First-principles data

SrGa2Al6 [P4/mmm], neutral antisite aluminum on the gallium sublattice (Al_Ga), 36-atom supercell, referenced to the pure elements; DFT (PBEsol); defect formation energy: 0.47 eV
monoclinic caustic soda, magnesium-on-sodium substitution (Mg_Na), 1-in-8 replacement; DFT-LDA (remark: doubtful: it includes the strain energy of another functional's geometry); substitution energy: -0.06 eV